DFT results

Formula, System, Functional, Remark, "Segregation energy at the most stable site, relative to an interstitial site in bulk Ru (negative = favorable segregation) [eV]"
B at the (11-24)[1-100] symmetric tilt grain boundary in hcp Ru, one solute atom per 0.65 nm², GGA-PBEsol, the same calculation in r2SCAN missed its lab check, -2.52
H at the coincidence interface of Ru(0001) with Ta-terminated WC-type TaN(0001), "one solute atom per 1.01 nm², matched at 16:13 surface cells, rotated by 13.9°, TaN strained by 2.2% and 2.2%", r²SCAN, "not checked against measurements; an idealized interface, with no sites tried inside the TaN", -0.55